{"formula": "SiO2 on Si(001) under 1.5% biaxial compression", "case": "Si vacancy (charge +1; spin moment 1 μB; 2.1 Å into the Si from the interface; nearest its centre are Si at 1.3 Å, Si at 2.0 Å and O at 2.2 Å) in a stack", "xc": "PBEsol on HSE06 geometries", "remark": "atoms' shifts narrowly missed their lab check; one small model of the interface", "defect-induced initial-state Si 2p core-level shift for one atom 1.3 Å from the defect center [eV]": 1.20, "defect-induced initial-state Si 2p core-level shift for one atom 2.0 Å from the defect center [eV]": 0.54, "defect-induced initial-state O 1s core-level shift for one atom 2.2 Å from the defect center [eV]": 0.52, "initial-state contribution to the defect-induced Si 2p binding-energy shift ΔE_B, averaged over 2 atoms at a distance of 2.5 Å from the defect center [eV]": 0.05, "defect-induced initial-state O 1s core-level shift for one atom 2.9 Å from the defect center [eV]": 0.43, "defect-induced initial-state Si 2p core-level shift for one atom 3.3 Å from the defect center [eV]": 0.51}